Calculated properties

MoH2Cp2 adsorbed on Si-terminated tetragonal MoSi2(112) precovered with 4.8 CH3 per nm², periodic surface cell of 1.65 square nanometres by rev-vdW-DF2 -> maximum Mo-C bond length within the adsorbate 2.34 Å, maximum C-C bond length within the adsorbate 1.44 Å, d(Mo–H) in the adsorbate 1.69 Å